First-principles data

compound & case & theory & remark & transition-state energy relative to that on the clean surface, both referenced to the gas phase [eV] \\
\hline
CH$_3$CH$_2$OH* dissociation to CH$_3$CHOH* and H* on the Rh(111) surface with 1.9 preadsorbed EtCp ligands per nm² & surface cell area 1.57 nm² & r2SCAN+rVV10//rev-vdW-DF2 & the same calculation in rev-vdW-DF2 missed its lab check on clean surfaces' barriers; the slab's lower magnetic state isn't used; it binds differently on the clean surface; the clean surface's cell may differ in width & 0.26 \\
surface reaction CH$_3$CH(CH$_3$)OH* → CH$_3$C(CH$_3$)OH* + H* on the (111) face of iridium at an initial methylcyclopentadienyl (MeCp) coverage of 1.9 nm⁻² & surface cell area 1.61 nm² & r2SCAN+rVV10//rev-vdW-DF2 & the same calculation in rev-vdW-DF2 missed its lab check on clean surfaces' barriers; it binds differently on the clean surface; the clean surface's cell may differ in width & 0.15 \\
surface reaction CH$_3$CH$_2$OH* → CH$_3$CHOH* + H* on the (0001) face of ruthenium at an initial methylcyclopentadienyl (MeCp) coverage of 1.9 nm⁻² & surface cell area 1.59 nm² & optB88-vdW//rev-vdW-DF2 & the same calculation in rev-vdW-DF2 missed its lab check on clean surfaces' barriers; the clean surface's cell may differ in width & 0.30 \\
elementary step CH$_3$OH* → CH$_2$OH* + H* on (CH$_3$)$_3$CN-covered Mo(321) with 3.0 preadsorbed (CH$_3$)$_3$CN per nm² & surface cell area 1.67 nm² & rev-vdW-DF2 & this method missed its lab check on clean surfaces' barriers; the layer has a lower arrangement that the search missed; the layer rearranges into a higher form than its reference, and a lower one may exist; the search may have missed a lower arrangement of the layer; the clean surface's cell may differ in width & 0.35 \\